| Formula | Space group | Case | Functional | Remark | Result |
|---|---|---|---|---|---|
| Ba2Au4ZnGaIn2 | C222 | +1% biaxial strain in the (001) plane | MACE-MPA-0 (machine-learned potential) | - | volume per atom 25.7 Å³/atom |
| CrAg<sub>3</sub>Se<sub>4</sub> | P-43m, no. 215 | - | r²SCAN | - | volume per atom 29.9 Å³/atom |
| Ga<sub>2</sub>AlNP<sub>2</sub> | I-4m2, no. 119 | -3% uniaxial deformation along [001] | PET-OMAD-S+D3(BJ) (machine-learned potential) | - | average κ<sub>L</sub> at 300 K 27.88 W/m-K; phonon thermal conductivity perpendicular to the c-axis at 300 K 31.75 W/m-K; average lattice thermal conductivity of the isotopically pure crystal at 300 K 28.40 W/m-K |
| Sr<sub>2</sub>CdO<sub>3</sub> | Imm2, no. 44 | +0.8% isotropic strain within the (001) plane | PBEsol | without LO-TO splitting | highest optical phonon frequency at Γ 470 1/cm |
| LaV<sub>2</sub>Si<sub>2</sub>C | P4/mmm, no. 123 | - | PBEsol | - | near-Fermi-level density of states (DOS, window half-width ≈ 0.2 eV) 0.603 states/eV per atom; isotropic shear modulus μ (Hill approximation) 115.3 GPa; aggregate Young's modulus Y (VRH) 279.0 GPa; stiffness matrix element C11 345.3 GPa; stiffness matrix element C12 84.55 GPa; stiffness matrix element C13 81.67 GPa |
| ordered AlP<sub>0.625</sub>Sb<sub>0.375</sub> | Pm, no. 6 | +2.25% isotropic strain within the (010) plane | PBEsol | - | frequency of the lowest Γ-point optical mode (negative values denote imaginary frequencies) 40.76 1/cm |
| Ta4CN | C2/m | - | PET-OMat-S (machine-learned potential) | without LO-TO splitting | highest optical phonon frequency at Γ 646 1/cm |
| Nb<sub>2</sub>Mn<sub>3</sub>Si | R-3m, no. 166 | - | r²SCAN | without LO-TO splitting | highest optical phonon frequency at Γ 476 1/cm |
| Sr<sub>2</sub>Sc<sub>2</sub>O<sub>5</sub> | C2/m, no. 12 | lattice fixed to that of Ba<sub>2</sub>Sc<sub>2</sub>O<sub>5</sub> | WC | - | calculated band gap 3.43 eV |
| α-Sn | Fd-3m | -0.8% uniaxial strain along [001] | r²SCAN | - | near-Fermi-level density of states (DOS, window half-width ≈ 0.2 eV) 0.030 states/eV per atom; strain energy per atom 0.330 meV atom⁻¹; σ (uniaxial, tension positive) -0.373 GPa |
| In<sub>4</sub>NAs<sub>3</sub> | P3m1, no. 156 | at 1.5 gigapascals | PBEsol | without LO-TO splitting | highest optical phonon frequency at Γ 496 1/cm |
| WCoGe | P6<sub>3</sub>mc, no. 186 | - | PBEsol | doubtful | intrinsic resistivity at 300 K 95.9 μΩ cm |